DFT results

## B3P2As [I-4m2], -1% uniaxial strain along [100]
DFT (PBEsol) results
atomic volume: 12 Å^3/atom

## SnSi2Ge3 [Imm2], -1.2% biaxial strain in the (001) plane
SevenNet-0 (machine-learned potential) results
atomic volume: 24 Å^3/atom